{"compound": "CsCeF₄", "space_group": "Pnma, orthorhombic", "method": "r²SCAN+U", "formation energy [eV per atom]": -3.97}
{"compound": "NaCaNpCl6", "space_group": "P-31c", "method": "r²SCAN+rVV10", "formation energy [eV per atom]": -2.47}